Computed values

In adatom on Re(0001) by r2SCAN+rVV10 (remark: this method missed its lab check on barriers) → hopping diffusion barrier in the easiest direction 0.112 eV
HfZrO4 (Pc), Mg on Hf's site next to W on Hf's site, an ordered alloy, in its lowest form at each charge by r²SCAN (remark: not checked against measurements) → relaxation volume (charge -2, Fermi level at the valence band top) -0.2 Å³, relaxation volume (charge -2, Fermi level at the conduction band bottom) -4.4 Å³
a-GaZnO (Ga:Zn = 5:1), O atom (bonded to 2 Ga and 1 Zn; 2.98 Å from the defect) at interstitial H (charge -1; as a hydroxyl; nearest metals Ga at 2.4 Å, Ga at 2.5 Å, Ga at 2.6 Å, Ga at 3.1 Å and Ga at 3.2 Å) by HSE06 on r2SCAN geometries (remark: such values missed their lab check; a learned potential made the glass; metals trap two of the electrons; includes a lasting rearrangement of the glass) → quadrupole coupling C_Q of ¹⁷O 5.04 MHz
reaction Ti(CH3CH(CH3)O)4* → TiO(CH3CH(CH3)O)3* + CH3CHCH3* on N/Ti-terminated TiN(100) by harmonic transition-state theory on rev-vdW-DF2 (remark: this method missed its lab check on barriers) → log10 of the forward rate constant in s⁻¹ (200 °C) 2.6, log10 of the forward rate constant in s⁻¹ (300 °C) 4.6, log10 of the forward rate constant in s⁻¹ (400 °C) 6.0, log10 of the backward rate constant in s⁻¹ (300 °C, per site at unit coverages) 0.3, log10 of the reaction probability per collision from the gas (300 °C) 0.0
gas-phase dissociative electron attachment e⁻ + TeCl(OSiMe3) → TeCl⁻ + OSiMe3 by CCSD(T)//ωB97X-D3(BJ) (remark: not checked against measurements) → thermochemical threshold energy at 0 K 0.62 eV
two-Si-coordinated N dangling bond with extra F near the interface of Si3N4 and the polar faces of GaN, 2.7 Å into the amorphous Si3N4 from interface 1, the Ga face, (0001), of GaN against Si3N4 by HSE (remark: one site in one model; shallow levels aren't counted; a lower structure may be missing; the passivant doesn't stay bonded at the defect; the defect moves or rebonds away from this site) → stable charge with the Fermi level at the VBM of GaN 0.00 e, stable charge with the Fermi level at the CBM of GaN -2 e
clean (111) surface of platinum, O atom (bonded to C, and to Pt of the surface) of intact adsorbed HCOOH, coverage 0.94 per nm² by RPBE ΔSCF on r2SCAN+rVV10 geometries → core-level O 1s binding energy (from the Fermi level, calibrated to one measured line) 531.87 eV
reaction Ir(MeCp)(chd)* → Ir(cyclo[CH2CHCHCHCHCH])(MeCp)* + H* on Ir(111), chd: 1,3-cyclohexadiene by harmonic transition-state theory on rev-vdW-DF2 (remark: this method missed its lab check on barriers; an adsorbate's ring lies on the surface, and has nearly left its metal) → log10 of the backward rate constant in s⁻¹ (300 °C, per site at unit coverages) -14.4